According to DD-PBE0 on r²SCAN+rVV10 geometries, rutile TiO2 with 1 W for Ti and 2 N for O in 16 formula units (lowest arrangement found, stress-free, space group Fmm2) (remark: not checked against measurements) has a computed E_gap of 2.80 eV.

According to HSE06 on r²SCAN+rVV10 geometries, charge-compensated Be-doped HfO2, space group Pbcn (No. 60), 3.12% cation-site doping, 1.56% of O sites vacant (clamped to the polar phase's (001) plane at -2% biaxial strain, in its own lowest orientation, one quasi-random Hf31BeO63 cell) (remark: not checked against measurements) has a computed E_gap (counting any defect levels) of 5.71 eV.

According to HSE06, tetragonal (P42/nmc) ZrO2 co-doped with 3.12 at.% Si and 3.12 at.% Ti (cation basis) (stress-free, one quasi-random Zr30SiTiO64 cell) (remark: not checked against measurements) has a computed E_gap (counting any defect levels) of 5.16 eV.

At the PBEsol level, an NbOI2-type monolayer of TaOFCl (Cl and F on alternate bridges, with the metals paired across Cl) (relaxed from a polar start) (remark: not checked against measurements; it has no polar well) shows a computed E_gap of 0.66 eV.